Simulation summary

When a pair made of yttrium substituting for hafnium and sulfur substituting for oxygen (YHf–SO) in baddeleyite-type HfO2 (charge 0, spin 1/2, on the O site with 3 Hf at a mean 2.08 Å, about C1 symmetry, nucleus: S with 2 O at 2.35 to 2.56 Å, 3 Hf at 2.44 to 2.76 Å and 1 Y at 2.90 Å, part of the defect and with the most spin) is calculated with PBEsol on HSE06 geometries (remark: this charge is never the stable one), the quadrupole coupling constant (QCC) eQV_zz/h for sulfur-33 is -27.7 MHz and the spin-up minus spin-down electron count in the atom's Voronoi cell is 0.504 electrons.
When a pair made of zirconium substituting for silicon and sulfur substituting for oxygen (ZrSi–SO) in alpha-quartz O2Si (space group P3_221, no. 154) (charge -1, spin 1/2, about C1 symmetry, nucleus: S with 1 Si at 2.02 Å and 1 Zr at 2.47 Å, part of the defect, 2.47 Å from the atom with the most spin) is calculated with r2SCAN on HSE06 geometries, the quadrupole coupling constant (QCC) eQV_zz/h for sulfur-33 is -15.5 MHz and the spin-up minus spin-down electron count in the atom's Voronoi cell is 0.058 electrons.
We ran HSE06 on S on N's site next to Zr on Al's site in wurtzite AlN (space group P63mc) (charge +1, spin 1/2, about Cs symmetry, nucleus: S with 3 Al at 2.20 Å and 1 Zr at 2.44 Å, part of the defect, 2.44 Å from the atom with the most spin) and found that its quadrupole coupling constant (QCC) eQV_zz/h for sulfur-33 is 2.92 MHz, its η is 0.22, its spin-up minus spin-down electron count in the atom's Voronoi cell is 0.065 electrons, its integrated s spin density inside the atomic PAW sphere is -0.002 electrons, its PAW-sphere p spin population of the atom is -0.008 electrons and its d-orbital spin population in the atom's PAW sphere is 0.019 electrons.
We ran HSE06 on a pair made of sulfur substituting for nitrogen and oxygen substituting for nitrogen (SN–ON) in BN (space group F-43m, no. 216) (charge +1, spin 1/2, about Cs symmetry, nucleus: S with 4 B at 1.70 to 1.79 Å, part of the defect, 1.7 Å from the atom with the most spin) (remark: this charge is never the stable one) and found that its quadrupole coupling constant (QCC) eQV_zz/h for sulfur-33 is -1.47 MHz, its η is 0.05, its spin-up minus spin-down electron count in the atom's Voronoi cell is 0.060 electrons, its integrated s spin density inside the atomic PAW sphere is -0.003 electrons, its PAW-sphere p spin population of the atom is -0.017 electrons and its d-orbital spin population in the atom's PAW sphere is 0.061 electrons.